DFT results

When Na2Li2Zn2SeS3 in Cm is calculated with PBEsol, the static ε_r is 10.
When MgLa2SnO6 in R-3 is calculated with r²SCAN+D3(BJ), the static ε_r is 37. In experiments on La(Mg0.5Sn0.5)O3 (alloy, P21/c), the static permittivity is 20.1 (ceramic, microwave frequency).
When ordered Zn0.25Cd0.75O2 in R-3 is calculated with PBEsol, the static ε_r is 11.
We ran PBEsol on BeGePAs in Cc (remark: doubtful) and found that its static ε_r is 13.
We ran PBEsol on LuInC3N6 in R3c and found that its static ε_r is 9.
When BeZn4Se2Te3 in Cm (at 2 GPa) is calculated with r²SCAN, the static ε_r is 10.
We ran PBEsol on LiZrPtIn in F-43m and found that its static ε_r is 26.
When Ba2SeH2 in P-3m1 (at 4 GPa) is calculated with r²SCAN+D4, the static ε_r is 9.